Relaxed structures from a DFT study of a Ga vacancy near the interface of SiO2 on the polar faces of Al0.25Ga0.75N

They can include metastable forms and reference structures, such as a clean host or a free molecule. Learned potentials proposed many of the starting structures, and made any amorphous part.

A periodic cell (Al20Ga58H6N75O73Si33, charge +1, net moment 2 μB), relaxed in r2SCAN:
265
Lattice="11.4786 0 0 -0.4415 11.4701 0 0.8757 -0.6175 24.9292" pbc="T T T"
N 2.315 8.827 0.447
N 8.501 7.163 0.504
N 4.633 11.053 0.608
N 9.411 4.141 0.705
N 3.301 5.702 0.741
N 0.167 6.438 0.721
N 5.429 7.915 0.708
N 6.248 4.876 0.761
N 1.896 0.404 0.859
N 10.38 1.116 0.945
N 7.236 1.888 0.886
N 1.042 3.38 0.861
N 10.768 9.555 0.855
N 7.794 10.309 0.86
N 4.145 2.679 0.961
Ga 10.3 7.704 1.246
Ga 4.103 9.286 1.227
Ga 3.754 0.834 1.326
Ga 11.164 4.688 1.349
Ga 8.037 5.393 1.265
Ga 1.93 7.025 1.274
Ga 7.228 8.501 1.322
Al 1.069 10.053 1.281
Ga 6.804 0.069 1.369
Ga 9.024 2.377 1.425
Ga 2.795 3.958 1.436
Al 5.028 6.157 1.392
Al 0.603 1.639 1.462
Ga 5.92 3.154 1.511
Al 9.495 10.84 1.454
N 10.282 7.717 3.235
N 4.12 9.218 3.243
N 1.111 9.976 3.211
N 6.788 0.077 3.327
N 3.738 0.843 3.303
N 0.635 1.631 3.333
N 11.181 4.68 3.3
N 8.046 5.443 3.263
N 5.019 6.21 3.298
N 1.983 7.006 3.27
N 7.171 8.478 3.279
N 9.453 10.784 3.332
N 8.986 2.392 3.376
N 5.922 3.193 3.43
N 2.819 3.986 3.374
Ga 1.96 0.318 3.886
Ga 9.403 4.202 3.934
Al 6.331 4.966 3.931
Al 3.272 5.74 3.915
Ga 0.175 6.474 3.878
Ga 8.522 7.217 3.913
Al 5.438 7.981 3.883
Al 2.393 8.753 3.89
Ga 10.792 9.497 3.882
Ga 7.673 10.264 3.941
Ga 4.587 11.011 3.933
Ga 10.336 1.108 3.951
Ga 7.221 1.861 3.987
Ga 4.133 2.644 3.953
Ga 1.042 3.424 3.953
N 1.952 0.333 5.838
N 6.338 4.966 5.833
N 3.246 5.749 5.825
N 5.436 8.025 5.808
N 2.416 8.733 5.826
N 10.78 9.515 5.845
N 10.33 1.094 5.899
N 7.202 1.828 5.936
N 4.127 2.642 5.899
N 1.007 3.434 5.891
N 9.453 4.207 5.888
N 0.196 6.445 5.862
N 8.528 7.248 5.881
N 7.631 10.307 5.915
N 4.615 11.003 5.915
Al 1.937 6.975 6.424
Al 6.776 0.081 6.514
Ga 3.711 0.837 6.486
Ga 0.632 1.613 6.482
Ga 8.996 2.391 6.466
Ga 5.906 3.183 6.495
Ga 2.794 3.95 6.46
Al 11.196 4.689 6.455
Ga 8.092 5.457 6.526
Ga 5.025 6.242 6.506
Ga 10.317 7.736 6.466
Ga 7.189 8.514 6.542
Al 4.153 9.248 6.462
Ga 1.07 10.027 6.464
Ga 9.43 10.769 6.501
N 11.198 4.658 8.345
N 1.942 6.949 8.332
N 6.763 0.112 8.45
N 0.668 1.566 8.435
N 8.993 2.375 8.393
N 2.829 3.908 8.404
N 10.295 7.764 8.42
N 4.195 9.225 8.383
N 1.085 10.091 8.438
N 3.689 0.884 8.45
N 5.875 3.226 8.459
N 8.051 5.438 8.488
N 5.08 6.245 8.511
N 7.152 8.513 8.547
N 9.417 10.754 8.474
Ga 0.131 6.451 8.94
Ga 2.395 8.747 8.917
Ga 10.331 1.103 8.99
Ga 7.217 1.914 9.025
Al 4.133 2.669 8.96
Ga 1.048 3.386 9.035
Ga 9.436 4.158 9.024
Ga 3.292 5.677 9.023
Ga 4.56 11.036 9.039
Al 1.981 0.363 9.064
Al 6.333 4.948 9.141
Ga 8.539 7.233 9.11
Ga 10.804 9.522 9.084
Ga 7.624 10.324 9.13
Al 5.429 8 9.169
N 4.111 2.726 10.808
N 10.351 1.118 10.901
N 9.472 4.089 10.941
N 0.163 6.469 10.871
N 2.372 8.644 10.851
N 2.033 0.381 11.024
N 7.344 2.163 10.953
N 1.017 3.308 10.986
N 3.221 5.709 11.014
N 4.301 10.934 11.002
N 6.329 4.935 11.112
N 8.579 7.202 11.052
N 10.896 9.543 11.082
Al 1.883 6.923 11.171
N 5.355 8.049 11.179
N 7.785 10.222 11.153
Ga 11.229 4.668 11.536
Ga 3.84 1.036 11.601
Al 0.605 1.549 11.571
Al 9.103 2.365 11.598
Ga 5.816 3.099 11.624
Ga 1.228 10.031 11.594
Ga 9.592 10.833 11.569
Ga 2.758 3.9 11.654
Ga 8.186 5.372 11.662
Ga 7.228 8.39 11.725
Al 3.92 9.227 11.709
Ga 4.969 6.181 11.822
Ga 10.366 7.716 11.759
O 6.985 11.03 12.159
O 5.116 1.915 13.059
O 2.587 9.716 13.102
O 11.755 0.978 13.195
H 2.801 3.815 13.169
O 9.301 2.101 13.291
O 11.389 5.138 13.276
H 10.531 7.858 13.275
O 8.69 5.261 13.383
O 7.488 8.839 13.492
O 4.961 5.998 13.646
O 9.148 11.02 13.632
Si 7.554 10.421 13.674
Si 10.338 1.084 13.97
Si 10.077 5.237 14.197
Si 5.145 2.386 14.644
O 3.397 7.798 14.605
O 6.365 3.475 14.728
Si 2.956 9.334 14.684
O 4.273 10.254 14.836
O 3.669 2.879 15.032
Si 4.136 6.396 14.978
O 6.775 10.934 14.974
O 10.114 3.978 15.203
O 10.096 6.545 15.187
O 2.906 5.358 15.255
O 10.645 1.442 15.509
Si 5.764 -0.386 15.736
O 5.458 1.183 15.661
O 1.114 3.295 15.667
Si 2.628 3.853 15.797
O 1.837 9.527 15.821
O 7.737 5.606 15.879
Si 11.043 2.963 16.013
Si 7.107 4.098 16.05
O 5.035 6.597 16.344
Si 8.931 6.675 16.285
O 8.59 8.27 16.489
O 10.864 9.677 16.631
O 8.109 3.013 16.709
O 5.903 4.279 17.126
Si 0.904 9.378 17.165
O 5.119 10.571 17.243
O 2.972 3.817 17.349
Si 9.411 9.4 17.33
O 10.597 3.079 17.57
O 8.47 10.712 17.576
Si 5.567 5.769 17.674
O 9.442 6.196 17.745
O 1.003 7.909 17.886
Si 9.036 2.97 18.055
O 1.402 10.51 18.228
O 6.897 6.285 18.491
Si 3.11 4.605 18.736
O 4.364 5.638 18.73
O 8.865 1.577 18.823
O 9.835 8.931 18.824
Si 4.944 11.002 18.82
Si 8.429 0.038 18.943
Si 8.405 5.781 18.925
O 4.436 0.847 18.963
O 8.541 4.164 19.044
O 1.795 5.523 18.961
O 6.864 -0.027 19.231
Si 1.345 7.051 19.254
O 4.428 9.706 19.669
Si 1.682 -0.393 19.758
O 3.39 3.397 19.757
O 2.102 1.157 19.942
Si 3.598 1.814 19.999
O 2.584 7.811 19.952
Si 9.936 9.838 20.177
O 8.653 10.799 20.236
O 11.192 10.843 20.194
O 8.884 6.481 20.293
O 11.552 6.888 20.263
Si 3.279 9.088 20.661
O 2.17 10.258 20.791
Si 10.166 7.115 21.06
O 10.004 8.71 21.31
O 4.421 1.831 21.385
O 5.773 -0.312 22.101
O 3.659 8.612 22.176
Si 5.269 1.138 22.555
O 10.101 6.45 22.567
O 1.574 7.308 23.242
O 6.141 8.624 23.191
O 6.478 1.911 23.323
O 5.347 4.146 23.262
O 11.486 4.275 23.304
O 10.207 1.903 23.4
O 8.79 4.096 23.402
O 2.757 4.687 23.364
O 7.402 6.237 23.411
O 1.548 0.859 23.502
Si 2.738 8.367 23.517
Ga 6.03 10.365 23.549
O 8.217 -0.576 23.582
O 4.688 6.585 23.551
O 8.736 8.312 23.586
O 2.079 9.864 23.644
O 10.35 10.328 23.627
O 4.125 0.712 23.702
Ga 7.028 3.686 23.728
Ga 1.2 5.571 23.691
Si 8.96 6.725 23.69
Si 10.219 3.449 23.813
Ga 11.286 0.574 23.89
Si 4.21 5.054 23.867
Si 6.156 7.218 23.858
Si 2.743 -0.051 24.022
Si 8.877 9.84 24.014
H 8.081 1.238 24.788
H 1.948 2.755 24.765
H 11.582 9.028 24.762
H 5.096 2.097 24.875

A periodic cell (Al20Ga58H6N75O73Si33, charge -2, net moment 1 μB), relaxed in r2SCAN:
265
Lattice="11.4786 0 0 -0.4415 11.4701 0 0.8757 -0.6175 24.9292" pbc="T T T"
N 2.321 8.829 0.441
N 8.507 7.16 0.5
N 4.643 11.059 0.577
N 9.426 4.146 0.672
N 6.259 4.885 0.735
N 3.315 5.706 0.715
N 0.181 6.436 0.7
N 5.435 7.928 0.684
N 1.056 3.387 0.836
N 10.775 9.556 0.834
N 7.808 10.328 0.848
N 1.905 0.416 0.851
N 10.399 1.122 0.912
N 7.249 1.899 0.854
N 4.155 2.686 0.932
Ga 10.317 7.705 1.243
Ga 4.114 9.297 1.227
Ga 3.767 0.842 1.319
Ga 11.177 4.691 1.345
Ga 8.052 5.389 1.265
Ga 1.942 7.024 1.276
Ga 7.239 8.512 1.316
Al 1.075 10.062 1.276
Ga 6.811 0.083 1.357
Ga 9.04 2.382 1.406
Ga 2.809 3.963 1.428
Al 5.041 6.165 1.379
Al 9.514 10.848 1.442
Al 0.617 1.651 1.456
Ga 5.93 3.162 1.495
N 8.069 5.44 3.238
N 2.009 7.012 3.247
N 10.314 7.717 3.208
N 4.141 9.226 3.211
N 1.137 9.981 3.183
N 6.806 0.086 3.294
N 3.758 0.853 3.276
N 0.657 1.643 3.31
N 9.011 2.4 3.339
N 11.205 4.686 3.279
N 5.041 6.215 3.269
N 7.196 8.478 3.252
N 9.486 10.792 3.303
N 5.941 3.205 3.397
N 2.839 3.997 3.35
Ga 1.978 0.324 3.885
Ga 10.362 1.118 3.945
Ga 9.43 4.203 3.937
Al 6.353 4.974 3.929
Al 3.298 5.748 3.918
Ga 0.204 6.477 3.89
Ga 8.557 7.214 3.9
Al 5.458 7.986 3.873
Al 2.417 8.762 3.888
Ga 10.823 9.499 3.878
Ga 7.702 10.272 3.917
Ga 4.605 11.019 3.93
Ga 7.244 1.875 3.968
Ga 4.154 2.655 3.951
Ga 1.065 3.43 3.96
N 1.971 0.338 5.81
N 6.369 4.975 5.812
N 3.282 5.762 5.806
N 0.245 6.445 5.845
N 8.586 7.233 5.837
N 5.462 8.029 5.768
N 2.453 8.744 5.793
N 10.829 9.51 5.811
N 10.363 1.107 5.866
N 7.232 1.843 5.887
N 4.151 2.661 5.872
N 1.038 3.44 5.879
N 9.493 4.208 5.871
N 7.677 10.305 5.851
N 4.638 11.011 5.876
Al 1.987 6.998 6.446
Al 6.819 0.083 6.471
Ga 3.727 0.851 6.481
Ga 0.662 1.617 6.501
Ga 9.022 2.39 6.471
Ga 5.935 3.189 6.5
Ga 2.822 3.972 6.478
Al 11.234 4.696 6.477
Ga 8.126 5.454 6.529
Ga 5.059 6.256 6.529
Ga 10.37 7.739 6.478
Ga 7.234 8.498 6.488
Al 4.185 9.251 6.478
Ga 1.115 10.028 6.493
Ga 9.481 10.771 6.473
N 6.842 0.097 8.336
N 2.007 6.985 8.319
N 3.688 0.917 8.4
N 0.691 1.575 8.432
N 9.016 2.373 8.375
N 5.902 3.228 8.436
N 2.85 3.943 8.4
N 11.238 4.665 8.351
N 10.376 7.758 8.406
N 7.235 8.455 8.417
N 4.25 9.229 8.364
N 1.136 10.104 8.425
N 9.496 10.754 8.398
N 8.091 5.421 8.468
N 5.125 6.26 8.502
Ga 10.35 1.095 8.988
Ga 7.229 1.872 9.029
Al 4.148 2.688 8.951
Ga 9.474 4.144 9.036
Ga 0.23 6.462 8.979
Ga 7.707 10.256 9.017
Ga 4.602 11.073 8.988
Al 2.005 0.361 9.104
Ga 1.081 3.384 9.074
Ga 3.328 5.722 9.062
Ga 8.618 7.215 9.084
Ga 2.463 8.788 9.074
Ga 10.867 9.532 9.12
Al 6.364 4.955 9.156
Al 5.531 8.036 9.179
N 5.084 -0.222 10.832
N 4.095 2.768 10.777
N 10.316 1.091 10.891
N 7.313 2.135 10.927
N 9.505 4.045 10.944
N 0.285 6.414 10.892
N 2.305 8.691 10.925
N 7.714 10.12 10.921
N 2.021 0.396 11.041
N 1.037 3.282 11.018
N 3.301 5.763 11.032
N 8.789 7.084 11.005
N 6.352 4.972 11.112
N 5.706 8.147 11.101
N 10.855 9.58 11.082
Al 1.976 6.999 11.281
Ga 3.867 0.996 11.479
Ga 11.262 4.652 11.542
Ga 9.412 10.783 11.463
Al 0.577 1.494 11.618
Al 9.064 2.329 11.59
Ga 5.805 3.109 11.59
Ga 8.222 5.325 11.644
Al 5.886 10.233 11.589
Ga 2.804 3.928 11.656
Ga 10.523 7.719 11.73
Ga 7.556 8.301 11.713
Ga 1.276 10.026 11.735
Ga 5.045 6.392 11.803
O 5.057 2.003 13.026
O 6.296 10.884 13.123
O 11.601 0.939 13.222
H 2.814 3.848 13.181
O 9.217 2.106 13.295
O 11.358 5.089 13.302
H 10.667 7.798 13.251
O 8.651 5.217 13.397
O 7.758 8.718 13.507
O 1.709 9.82 13.518
O 4.938 6.167 13.64
O 8.911 11.042 13.887
Si 10.185 1.036 14.007
Si 7.427 10.21 14.037
Si 10.042 5.224 14.199
Si 5.152 2.278 14.624
O 3.097 7.748 14.584
Si 2.658 9.315 14.69
O 6.303 3.446 14.763
O 4.043 10.176 14.751
Si 4.023 6.457 14.932
O 3.688 2.712 15.181
O 2.947 5.249 15.223
O 10.036 6.552 15.177
O 10.093 4.017 15.272
O 5.612 0.991 15.48
O 10.549 1.457 15.537
O 6.684 10.284 15.502
O 1.094 3.24 15.699
Si 5.158 10.855 15.704
Si 2.633 3.77 15.803
O 7.656 5.638 15.88
Si 11.004 2.947 16.027
Si 7.026 4.125 16.043
O 1.922 9.465 16.132
O 4.906 6.666 16.343
Si 8.875 6.687 16.268
O 8.566 8.281 16.524
O 8.036 3.062 16.727
O 10.853 9.661 16.678
O 5.818 4.331 17.115
O 4.675 10.547 17.229
Si 0.857 9.369 17.302
Si 9.392 9.418 17.341
O 2.885 3.829 17.385
O 10.534 3.055 17.6
Si 5.469 5.822 17.639
O 8.509 10.764 17.574
O 9.366 6.194 17.741
O 0.896 7.898 18.028
Si 8.964 2.986 18.059
O 1.247 10.514 18.407
O 6.809 6.314 18.482
O 4.29 5.659 18.735
O 8.719 1.601 18.841
Si 3.047 4.614 18.759
Si 4.768 10.997 18.771
Si 8.326 0.045 18.889
Si 8.316 5.796 18.908
O 9.788 8.976 18.862
O 6.747 -0.104 19.036
O 4.339 0.885 19.022
O 8.471 4.182 19.061
O 1.733 5.514 19.058
Si 1.277 7.038 19.352
O 4.295 9.751 19.726
O 3.316 3.413 19.801
Si 1.554 -0.376 19.914
O 2.027 1.163 20.093
Si 3.519 1.836 20.064
O 2.51 7.798 20.068
Si 9.81 9.879 20.216
O 8.503 10.812 20.221
O 8.791 6.498 20.284
O 11.476 6.879 20.347
O 11.055 10.901 20.365
Si 3.187 9.109 20.727
O 2.044 10.241 20.922
Si 10.062 7.13 21.065
O 9.864 8.72 21.325
O 4.385 1.865 21.429
O 5.811 -0.284 22.067
O 3.651 8.658 22.228
Si 5.27 1.141 22.55
O 10.044 6.449 22.562
O 5.358 4.169 23.227
O 1.575 7.306 23.239
O 6.15 8.626 23.15
O 6.466 1.924 23.324
O 11.482 4.293 23.263
O 2.767 4.689 23.338
O 10.24 1.91 23.36
O 8.791 4.076 23.37
O 7.391 6.235 23.407
O 1.567 0.857 23.471
O 4.685 6.598 23.532
Ga 6.033 10.366 23.525
O 8.223 -0.576 23.553
O 8.716 8.315 23.614
Si 2.725 8.369 23.552
O 10.351 10.33 23.6
O 4.142 0.658 23.691
Ga 7.03 3.701 23.723
Ga 1.208 5.568 23.682
Si 8.942 6.729 23.708
O 2.03 9.851 23.686
Si 10.228 3.453 23.787
Si 4.217 5.062 23.849
Si 6.152 7.231 23.843
Ga 11.303 0.573 23.869
Si 2.742 -0.061 24.023
Si 8.882 9.849 24.009
H 1.962 2.762 24.74
H 11.595 9.026 24.743
H 8.091 1.248 24.758
H 5.114 2.105 24.848

A periodic cell (Al20Ga58H6N75O73Si33, charge -1), relaxed in r2SCAN:
265
Lattice="11.4786 0 0 -0.4415 11.4701 0 0.8757 -0.6175 24.9292" pbc="T T T"
N 2.231 8.818 0.433
N 8.427 7.154 0.481
N 4.544 11.022 0.592
N 9.316 4.126 0.678
N 6.163 4.859 0.741
N 3.217 5.686 0.706
N 0.081 6.423 0.686
N 5.353 7.886 0.68
N 0.944 3.358 0.84
N 10.675 9.531 0.836
N 7.701 10.282 0.825
N 1.79 0.377 0.853
N 10.286 1.102 0.932
N 7.138 1.864 0.87
N 4.041 2.66 0.954
Ga 10.211 7.682 1.242
Ga 4.017 9.254 1.224
Ga 3.654 0.808 1.318
Ga 11.069 4.671 1.331
Ga 7.948 5.381 1.255
Ga 1.841 7.002 1.259
Ga 7.14 8.475 1.314
Al 0.969 10.028 1.284
Ga 6.711 0.044 1.362
Ga 8.922 2.361 1.412
Ga 2.694 3.944 1.422
Al 4.936 6.135 1.381
Al 9.399 10.817 1.436
Al 0.507 1.619 1.464
Ga 5.819 3.133 1.5
N 7.923 5.413 3.24
N 1.867 6.969 3.242
N 10.164 7.682 3.216
N 4.002 9.177 3.219
N 0.992 9.939 3.199
N 6.665 0.041 3.301
N 3.617 0.807 3.284
N 0.522 1.602 3.324
N 2.696 3.959 3.349
N 11.062 4.65 3.272
N 4.898 6.177 3.278
N 7.051 8.443 3.257
N 9.334 10.749 3.303
N 8.864 2.363 3.35
N 5.796 3.165 3.407
Ga 1.84 0.281 3.895
Ga 10.215 1.075 3.933
Ga 4.003 2.613 3.949
Ga 9.282 4.172 3.924
Al 6.204 4.933 3.932
Al 3.151 5.703 3.916
Ga 0.056 6.439 3.877
Ga 8.399 7.183 3.91
Al 5.316 7.942 3.887
Al 2.272 8.713 3.884
Ga 10.669 9.462 3.883
Ga 7.55 10.23 3.93
Ga 4.461 10.972 3.932
Ga 7.091 1.828 3.973
Ga 0.923 3.398 3.954
N 1.802 0.28 5.835
N 6.182 4.922 5.82
N 3.099 5.699 5.81
N 0.055 6.399 5.839
N 5.29 7.974 5.799
N 2.272 8.676 5.797
N 10.633 9.464 5.832
N 10.185 1.049 5.858
N 7.044 1.782 5.897
N 3.966 2.6 5.875
N 0.865 3.401 5.88
N 9.307 4.173 5.865
N 8.377 7.202 5.862
N 7.482 10.26 5.876
N 4.46 10.946 5.889
Ga 8.841 2.341 6.434
Al 1.796 6.925 6.435
Al 6.62 0.03 6.508
Ga 3.571 0.791 6.494
Ga 0.477 1.579 6.471
Ga 5.744 3.13 6.5
Ga 2.65 3.911 6.501
Al 11.048 4.65 6.465
Ga 7.93 5.41 6.521
Ga 4.861 6.192 6.537
Ga 10.17 7.677 6.462
Ga 7.038 8.476 6.547
Al 3.996 9.189 6.482
Ga 0.934 9.957 6.469
Ga 9.271 10.729 6.483
N 8.829 2.316 8.325
N 11.023 4.616 8.342
N 1.776 6.88 8.313
N 6.584 0.046 8.389
N 3.516 0.832 8.429
N 0.487 1.534 8.406
N 5.672 3.164 8.428
N 2.656 3.866 8.442
N 10.12 7.684 8.396
N 4.009 9.125 8.376
N 0.921 9.993 8.43
N 9.226 10.71 8.43
N 7.856 5.381 8.478
N 4.882 6.179 8.52
N 6.991 8.466 8.535
Al 1.791 0.298 8.979
Ga 10.143 1.055 8.963
Al 3.954 2.605 8.995
Ga 9.248 4.077 8.977
Ga 11.479 6.41 8.992
Ga 2.234 8.619 9.026
Ga 10.589 9.459 9.018
Ga 7.048 1.851 9.055
Ga 0.871 3.355 9.063
Al 6.118 4.865 9.131
Ga 3.077 5.648 9.148
Ga 8.362 7.184 9.092
Ga 4.403 10.941 9.094
Al 5.266 7.934 9.181
Ga 7.422 10.306 9.154
N 1.742 0.308 10.892
N 10.157 1.078 10.864
N 7.184 2.016 10.865
N 3.922 2.587 10.867
N 9.249 4.018 10.895
N 11.457 6.409 10.874
N 4.152 10.785 10.944
N 0.807 3.302 11.029
N 2.139 8.483 10.977
N 10.643 9.462 10.975
N 6.102 4.864 11.101
N 3.011 5.636 11.115
N 8.372 7.114 11.06
N 5.213 7.958 11.14
N 7.635 10.157 11.167
Ga 3.6 0.783 11.312
Ga 0.973 9.937 11.287
Ga 7.948 5.281 11.393
Al 0.407 1.511 11.487
Al 8.822 2.27 11.545
Ga 10.937 4.648 11.505
Ga 9.427 10.797 11.532
Ga 5.739 2.893 11.568
Ga 2.608 3.8 11.732
Al 1.604 6.768 11.736
Ga 10.166 7.619 11.748
Ga 7.038 8.351 11.747
Al 3.789 9.174 11.695
Ga 4.782 6.137 11.83
O 6.906 10.947 12.236
O 11.679 0.948 13.112
O 10.169 5.323 13.062
O 5.422 2.043 13.173
H 10.262 8.042 13.216
O 9.245 2.163 13.253
H 2.592 3.614 13.256
O 2.987 9.3 13.273
O 1.106 6.307 13.395
O 7.501 8.772 13.498
O 4.878 6.183 13.674
Si 7.534 10.361 13.7
O 9.096 11.063 13.67
Si 10.303 1.164 13.915
Si 11.269 5.745 14.175
Si 5.623 2.571 14.654
O 6.878 3.633 14.661
Si 3.211 9.364 14.861
O 6.775 10.823 15.029
O 4.277 3.292 15.113
O 11.368 4.393 15.079
O 4.138 10.678 15.061
Si 4.332 6.469 15.159
O 10.657 6.84 15.221
O 10.817 1.702 15.361
O 3.91 8.012 15.354
O 3.045 5.491 15.508
O 8.269 5.684 15.671
Si 5.858 -0.195 15.819
O 5.895 1.41 15.758
O 1.757 2.926 15.754
O 1.889 9.515 15.797
Si 11.623 3.034 15.898
Si 3.048 3.906 15.904
Si 7.638 4.195 15.962
Si 9.381 6.77 16.194
O 5.454 6.345 16.361
O 8.854 8.307 16.427
O 8.761 3.168 16.494
O 11.021 9.827 16.747
O 6.553 4.216 17.183
Si 1.072 9.454 17.182
Si 9.555 9.453 17.337
O 5.289 10.758 17.345
O 11.12 3.157 17.456
O 3.349 3.843 17.474
O 8.565 10.727 17.567
Si 6.006 5.647 17.713
O 9.843 6.267 17.669
Si 9.556 3.022 17.908
O 1.137 8.013 17.976
O 1.653 10.588 18.215
O 7.315 6.282 18.47
O 9.264 1.619 18.645
Si 3.442 4.695 18.815
O 4.831 5.542 18.817
Si 8.833 5.794 18.846
O 9.897 8.937 18.839
Si 5.599 -0.279 18.907
Si 8.647 0.152 18.904
O 9.045 4.183 18.932
O 2.182 5.701 18.971
O 4.616 1.011 19.08
O 7.087 0.233 19.264
Si 1.602 7.175 19.306
Si 1.852 -0.301 19.717
O 4.666 9.886 19.779
O 2.187 1.275 19.872
O 3.517 3.526 19.914
O 2.822 8.001 19.962
Si 3.674 1.927 20.061
O 11.373 10.835 20.123
Si 10.088 9.868 20.158
O 8.85 10.896 20.211
O 9.234 6.456 20.253
O 11.848 6.938 20.371
Si 3.471 9.272 20.723
O 2.362 10.447 20.808
Si 10.413 7.155 21.102
O 10.197 8.75 21.307
O 4.357 1.869 21.514
O 5.749 -0.298 22.116
O 3.692 8.737 22.262
Si 5.216 1.12 22.623
O 10.189 6.497 22.612
O 5.301 4.151 23.228
O 1.586 7.279 23.179
O 6.153 8.602 23.166
O 11.436 4.239 23.29
O 2.701 4.677 23.323
O 6.408 1.898 23.404
O 10.135 1.893 23.367
O 8.728 4.085 23.354
O 7.392 6.242 23.375
O 1.482 0.859 23.486
O 4.649 6.576 23.512
O 8.729 8.321 23.509
Si 2.686 8.383 23.518
O 8.147 -0.582 23.557
O 1.935 9.841 23.631
Ga 5.964 10.329 23.561
O 10.282 10.339 23.616
O 4.065 0.625 23.733
Ga 6.97 3.688 23.733
Ga 1.14 5.558 23.665
Si 8.951 6.741 23.659
Si 10.149 3.436 23.791
Si 4.151 5.047 23.834
Si 6.122 7.195 23.832
Ga 11.217 0.579 23.888
Si 2.647 -0.083 24.021
Si 8.809 9.837 23.987
H 1.846 2.723 24.744
H 11.496 9.006 24.744
H 7.97 1.217 24.774
H 5.005 2.086 24.871
